Simulation summary

Crystal  Space group  Case  Method  Remark  Highest optical phonon frequency at Γ [cm^-1]
Mg2NiN2  C2/m  (001) biaxial strain, ε = +1.5%  r2SCAN meta-GGA  without LO-TO splitting  736